{"compound": "Zr0.51Ta0.34Al0.15O2.095 glass", "method": "r²SCAN+rVV10", "remark": "a learned potential made the glass; this method failed its lab check; its conductivities tend to be low", "Allen-Feldman thermal conductivity at 300 K [W/(m K)]": 0.864, "thermal diffusivity at 300 K [mm²/s]": 0.363}
{"compound": "Zr0.3333O0.6667 glass", "system": "Na at the Zr position (Na(Zr))", "method": "HSE", "remark": "this method failed its lab check; a learned potential made the glass", "standard deviation over sites of the transition level above valence band (-1/-2) [eV]": 0.19, "standard deviation over sites of the transition level above valence band (-2/-3) [eV]": 0.13, "standard deviation over sites of the transition level above valence band (-1/-3) [eV]": 0.12}
{"compound": "Hf0.78Y0.22OxNy glass (N/(N+O) = 0.47)", "method": "r²SCAN+rVV10", "remark": "a learned potential made the glass", "electronic dielectric constant": 5.64, "static dielectric constant": 23.3}
{"compound": "Nb0.2857O0.7143 glass", "system": "Sc at the Nb position (Sc(Nb)), site-averaged", "method": "r²SCAN", "remark": "the same calculation in HSE06 failed its lab check; a learned potential made the glass", "transition level above valence band (0/-1) [eV]": 1.47, "transition level above valence band (-1/-2) [eV]": 0.48, "transition level above valence band (0/-2) [eV]": 0.98}
{"compound": "amorphous Ta58Pb31Ge11 oxide", "method": "r²SCAN with HSE06's shift", "remark": "a learned potential made the glass", "calculated Tauc gap [eV]": 4.266, "refractive index at 633 nm": 2.103}
{"compound": "amorphous As36Se64", "method": "r²SCAN+rVV10", "remark": "a learned potential made the glass; its conductivities tend to be high", "Cahill-Pohl minimum thermal conductivity at 300 K [W/(m K)]": 0.25, "Cahill-Pohl minimum thermal conductivity at high temperature [W/(m K)]": 0.25, "longitudinal speed of sound [km/s]": 2.10, "transverse speed of sound [km/s]": 1.09}
{"compound": "Pb0.4Te0.6O1.6 glass", "method": "r²SCAN+rVV10", "remark": "a learned potential made the glass", "harmonic heat capacity (500 K) [J/(g K)]": 0.322, "harmonic heat capacity (600 K) [J/(g K)]": 0.330}
{"compound": "amorphous B60Al27Ge8P5 oxide", "method": "r²SCAN", "remark": "a learned potential made the glass", "static dielectric constant": 4.767}